| Crystal | Case | Method | Remark | Result |
|---|---|---|---|---|
| (010) 180° DW in polar Pca21-phase Zr0.750Ce0.250O2 | tetragonal distortion of opposite sign in the two domains, polar layers at the same height, Pbca locally, 1 random configuration, cell size 168 sites | LDA on r2SCAN+rVV10 geometries | not checked against measurements | wall energy 8 mJ/m²; mean barrier for the wall to move one step, held flat (with oxygen crossing the cation plane) 343 mJ/m² |
| the 180° domain wall on (010) in polar orthorhombic (Pca21) Hf0.917Y0.042Nb0.042O2 | with the tetragonal pattern kept and the polar layers in register, one random arrangement of 216 sites | PBEsol on r2SCAN+rVV10 geometries | not checked against measurements; the walls aren't all flat | wall energy 353 mJ/m²; mean barrier for the wall to move one step, held flat (with oxygen staying in its cation tetrahedron) 86 mJ/m² |
| (10-10) 180° domain wall in wurtzite Al0.833Ga0.167N | IDB* zigzag wall, one random alloy configuration, 216-site supercell | LDA on r2SCAN+rVV10 geometries | not checked against measurements | wall energy 281 mJ/m²; mean barrier for the wall to move one step, held flat 545 mJ/m² |
| (010) 180° DW in polar Pca21-phase HfO2 | tetragonal distortion pattern preserved, polar layers offset by half a unit cell, strain perpendicular to the polar axis of 0% along a and +3% along b | HSE06 on r2SCAN+rVV10 geometries | not checked against measurements | wall energy 299.3 mJ/m²; barrier for the whole wall to move one step (with oxygen staying in its cation tetrahedron) 3.7 mJ/m² |
| 180° DW on (110) in tetragonal KNbO3 | εxx = εyy = -3%, polar axis along z | r2SCAN+rVV10 | not checked against measurements | wall energy 49.4 mJ/m²; change in polarization across the wall 123.7 μC/cm²; expansion across the wall 2 pm; largest Bloch-like polar displacement in the wall 0.000 Å |
| (11-20) 180° domain wall in wurtzite CdSe | armchair IDB | HSE06 on r2SCAN+rVV10 geometries | not checked against measurements | wall energy 101.7 mJ/m²; barrier for the whole wall to move one step 92.7 mJ/m² |
| 180-degree domain wall on (11-20) in R3c-phase LiTaO3 | Y domain wall, εxx = εyy = -2% with z along the polar axis | r2SCAN+rVV10 | not checked against measurements | wall energy 96.1 mJ/m²; barrier for the whole wall to move one step 42.9 mJ/m²; change in polarization across the wall 132.2 μC/cm²; expansion across the wall 1 pm; largest Bloch-like polar displacement in the wall 0.04 Å |
| the 180° domain wall on (11-20) in wurtzite Al0.917Sc0.083N | the armchair inversion boundary, one random arrangement of 240 sites | HSE06 on r2SCAN+rVV10 geometries | not checked against measurements | wall energy 257 mJ/m²; mean barrier for the wall to move one step, held flat 277 mJ/m² |
| (010) 180° DW in polar Pca21-phase Hf0.5Zr0.5O2 | with the tetragonal pattern kept and the polar layers in register, cations ordered in planes that alternate along c | LDA on r2SCAN+rVV10 geometries | not checked against measurements | wall energy 397.3 mJ/m²; barrier for the whole wall to move one step (with oxygen crossing the cation plane) 523.8 mJ/m² |
| (10-10) 180° domain wall in wurtzite Al0.796B0.204N | IDB* zigzag wall, one random alloy configuration, 216-site supercell | HSE06 on r2SCAN+rVV10 geometries | not checked against measurements | wall energy 234 mJ/m² |
| (21-30) 180° domain wall in wurtzite CuBr | IDB* with kinks 2.5 u.c. apart, migration step = shift of the existing kinks, +3% biaxial strain ⊥ c | HSE06 on r2SCAN+rVV10 geometries | not checked against measurements | wall energy 73.3 mJ/m²; barrier for the whole wall to move one step 14.8 mJ/m² |
| the 180° domain wall on (10-10) in wurtzite Al0.796Sc0.204N | the zigzag inversion boundary IDB*, one random arrangement of 216 sites | PBEsol on r2SCAN+rVV10 geometries | not checked against measurements | wall energy 181 mJ/m² |
| (10-10) 180° domain wall in wurtzite Al0.667Yb0.333N | IDB* zigzag wall, one random alloy configuration, 216-site supercell | PBEsol on r2SCAN+rVV10 geometries | not checked against measurements | wall energy 145 mJ/m²; mean barrier for the wall to move one step, held flat 335 mJ/m² |
| (11-20) 180° domain wall in wurtzite Al0.583Sc0.417N | armchair domain wall, single random-alloy snapshot (240 sites) | r2SCAN on r2SCAN+rVV10 geometries | not checked against measurements | wall energy 176 mJ/m²; mean barrier for the wall to move one step, held flat 141 mJ/m² |
| (10-10) 180° domain wall in wurtzite MgSe | zigzag 180° wall with IDB* atomic structure, -3% biaxial strain ⊥ Ps | LDA on r2SCAN+rVV10 geometries | not checked against measurements | wall energy 103.7 mJ/m²; barrier for the whole wall to move one step 241.4 mJ/m² |
| (010) 180° DW in polar Pca21-phase ZrO2 | Pbca-like wall (tetragonal pattern reversed, polar layers in register), -3% biaxial strain across the polar axis | PBEsol | not checked against measurements; a lower form on the path isn't counted | wall energy -69.9 mJ/m²; barrier for the whole wall to move one step (with oxygen crossing the cation plane) 142.1 mJ/m² |
| (11-20) 180° domain wall in wurtzite MgS | armchair inversion domain boundary, -3% biaxial strain perpendicular to the c axis | HSE06 on r2SCAN+rVV10 geometries | not checked against measurements | wall energy 114 mJ/m²; barrier for the whole wall to move one step 139.8 mJ/m² |
| the 180° domain wall on (21-30) in wurtzite GaP | an IDB* with a kink every 2½ cells, whose step moves those kinks | r2SCAN+rVV10 | not checked against measurements | wall energy 306.8 mJ/m²; barrier for the whole wall to move one step 196.0 mJ/m²; field that removes the barrier for the whole wall to move at 0 K 32 MV/cm; change in polarization across the wall 189.3 μC/cm² |
| the 180° domain wall on (10-10) in wurtzite BN | the zigzag inversion boundary IDB*, at +2% biaxial strain across the polar axis | LDA on r2SCAN+rVV10 geometries | not checked against measurements | wall energy 797.2 mJ/m²; barrier for the whole wall to move one step 1599.1 mJ/m² |
| 180-degree domain wall on (10-10) in R3c-phase LiNbO3 | X-wall, c-plane equibiaxial strain of -2% | r2SCAN | not checked against measurements | wall energy 209.3 mJ/m²; barrier for the whole wall to move one step 30.3 mJ/m²; change in polarization across the wall 175.0 μC/cm² |
| (10-10) 180° domain wall in wurtzite Al0.917Gd0.083N | IDB* zigzag wall, one random alloy configuration, 216-site supercell | LDA on r2SCAN+rVV10 geometries | not checked against measurements | wall energy 194 mJ/m²; mean barrier for the wall to move one step, held flat 515 mJ/m² |
| (31-40) 180° domain wall in wurtzite AlN | IDB* with kinks 3.5 u.c. apart, migration step = shift of the existing kinks, +3% biaxial strain ⊥ c | PBEsol | not checked against measurements | wall energy 237.4 mJ/m²; barrier for the whole wall to move one step 94.5 mJ/m²; change in polarization across the wall 237.9 μC/cm² |
| the 180° domain wall on (21-30) in wurtzite Al0.917B0.083N | an IDB* with a kink every 2½ cells, whose step moves those kinks, one random arrangement of 216 sites | LDA on r2SCAN+rVV10 geometries | not checked against measurements | wall energy 301 mJ/m² |
| the 180° domain wall on (11-20) in wurtzite GaN | the armchair inversion boundary | LDA on r2SCAN+rVV10 geometries | not checked against measurements | wall energy 405.4 mJ/m²; barrier for the whole wall to move one step 324.0 mJ/m² |